Computed values

Crystal; Symmetry; Case; Functional; Strain along the (0001) plane normal [%]
Cu3Co5; R-3m; biaxial ε_∥ = +2.25%, (0001) plane; PBEsol; -1.287
LaB4C4; P-6m2; -1.2% biaxial strain in the (0001) plane; r2SCAN; 0.244
silver bifluoride; P6_3/mmc; biaxial ε_∥ = +0.8%, (0001) plane; HSE06; -0.943
NaLiSc2S4; P3m1; -3% biaxial strain in the (0001) plane; HSE06; 1.394
Pb2CdSn2S5; R-3m; +0.5% biaxial strain in the (0001) plane; HSE06; -0.503
Al4Ga2P5As; P3m1; biaxial ε_∥ = -1.5%, (0001) plane; HSE06; 0.746
Cr2Ti2HfN5; R3m; biaxial ε_∥ = +0.8%, (0001) plane; r2SCAN; -0.519
LaIrSbO6; P312; -3% biaxial strain in the (0001) plane; r2SCAN; 3.913
Hf2CSe MAX phase; -; biaxial ε_∥ = +1.6%, (0001) plane; r2SCAN; -0.929
Ti2WS2Se4; P3m1; biaxial ε_∥ = -1%, (0001) plane; r2SCAN+D3(BJ); 0.326
Ac2SiI2; P-3m1; biaxial ε_∥ = -2%, (0001) plane; rev-vdW-DF2; 1.712
Al2In4P5As; P3m1; biaxial ε_∥ = -0.8%, (0001) plane; HSE06; 0.446
Nb3TiCN3; P3m1; biaxial ε_∥ = -0.8%, (0001) plane; r2SCAN; 0.897
ordered Cd0.5Hg0.5S0.25Te0.75; P3m1; biaxial ε_∥ = -1%, (0001) plane; r2SCAN; 0.788
Sr2PtCu; P63/mmc; +1.5% biaxial strain in the (0001) plane; r2SCAN; -0.584
BiLuC3N6; R3; biaxial ε_∥ = -2%, (0001) plane; HSE06; 1.246
BiZn2CdSb; P-3m1; biaxial ε_∥ = -1.5%, (0001) plane; r2SCAN; 1.195
Pb4STe3; R-3m; -3% biaxial strain in the (0001) plane; r2SCAN; 3.174
CrTiP; P-62m; biaxial ε_∥ = +0.8%, (0001) plane; r2SCAN; -0.617
ordered Hg0.25Zn0.75S0.75Te0.25; R3m; biaxial ε_∥ = +1.6%, (0001) plane; r2SCAN; -1.018
NbZr2Hf2S10; P3m1; biaxial ε_∥ = +0.5%, (0001) plane; r2SCAN+D3(BJ); -0.214
ULa6O12; R-3; biaxial ε_∥ = +0.5%, (0001) plane; r2SCAN; -0.379
AlFeNaH6; P312; biaxial ε_∥ = -0.75%, (0001) plane; HSE06; 0.407
Sc2C; P-3m1; -0.75% biaxial strain in the (0001) plane; r2SCAN; 0.138
langasite-type SnGa5La3O14; -; biaxial ε_∥ = -3%, (0001) plane; HSE06; 2.255
InAlSb2; R3m; +1% biaxial strain in the (0001) plane; r2SCAN; -0.532
Ni2MgTe3; P6_322; biaxial ε_∥ = +1.6%, (0001) plane; r2SCAN; -1.893
ordered ZrS0.5Se1.25Te0.25; P3m1; biaxial ε_∥ = -0.5%, (0001) plane; r2SCAN+D3(BJ); 0.241
GeBi2Se4; R-3m; biaxial ε_∥ = +0.8%, (0001) plane; PBEsol; -1.014
SbS; P-3m1; biaxial ε_∥ = -1%, (0001) plane; r2SCAN+D3(BJ); 1.662
CdRbSbCl6; P312; biaxial ε_∥ = +1.2%, (0001) plane; HSE06; -1.822
Hf3C2Sb; P6_3/mmc; biaxial ε_∥ = -1.5%, (0001) plane; r2SCAN; 1.003